Calculated properties

PtNiLa2Ge4 [#12], superlattice with 2/2 periodicity by SevenNet-l3i5 (machine-learned potential) -> formation energy -0.9 eV per atom
TiRbKCl5 [#47], superlattice with 1/1 periodicity by r²SCAN -> magnetic moment 0.1 μB per atom
Ca2PdIrIn [Pmmn], 2 + 2 superlattice by r²SCAN -> calculated band gap 0.0 eV
V5Ta [#164] by SOGGA -> formation energy 0.0 eV per atom